DFT results

Task: estimate the r2SCAN+rVV10 with HSE06 band edges result for interstitial tellurium in Cd5TeS4 (I-4m2) (at the chemical potential limit most favorable to the defect).
Answer: ΔHf (EF = E_VBM + Eg/2) 1.85 eV